Calculated properties

Formula, Space group, Method, Remark, Result
MgYNi₂P₂, P-3m1, r²SCAN, -, computed VBM–CBM gap 0.00 eV
Sc₂HfZn, P4/mmm, PBEsol, -, elastic stiffness constant C13 64.04 GPa; elastic stiffness constant C33 111.0 GPa; elastic stiffness constant C44 63.07 GPa; isotropic Poisson ratio (VRH) 0.270; longitudinal wave speed cL in a polycrystal 4.481 km s⁻¹; aggregate shear-wave velocity VS 2.515 km s⁻¹
CdHg₄S₄Se, R3m, r²SCAN, without LO-TO splitting, ω_max(Γ) 283 cm-1
W2IrRu, I4/mmm, PBEsol, -, heat of formation -0.14 eV/atom